Calculated properties

Within PBEsol, CrRu₃ (Pm3̄m) (in the unit cell of CrCo₃) is found to have an elastic constant C44 of 514.3 GPa, a largest spin moment on one atom of 0.000 μB, a Poisson's ratio (Hill average) of 0.323, a longitudinal speed of sound in a polycrystal of 9.654 km/s, a transverse speed of sound in a polycrystal of 4.934 km/s and an elastic Debye temperature of 761.6 K.
Mg₇SnO₈ (R3̄m) was studied in MACE-MPA-0 (machine-learned potential), where its elastic constant C44 equals 30.06 GPa, its Poisson's ratio (Hill average) equals 0.309, its longitudinal speed of sound in a polycrystal equals 7.352 km/s, its transverse speed of sound in a polycrystal equals 3.867 km/s and its elastic Debye temperature equals 589.1 K.
Ti₂GeN (R3̄m) was studied in PET-MAD-S 1.6 (machine-learned potential), where its elastic constant C44 equals 91.82 GPa, its Poisson's ratio (Hill average) equals 0.275, its longitudinal speed of sound in a polycrystal equals 6.652 km/s, its transverse speed of sound in a polycrystal equals 3.708 km/s and its elastic Debye temperature equals 524.8 K.
Within MACE-MPA-0 (machine-learned potential), ordered NaNbSe₁.₅S₀.₅ (P3m1) is found to have an elastic constant C44 of 35.42 GPa, a Poisson's ratio (Hill average) of 0.253, a longitudinal speed of sound in a polycrystal of 5.062 km/s, a transverse speed of sound in a polycrystal of 2.910 km/s and an elastic Debye temperature of 353.2 K.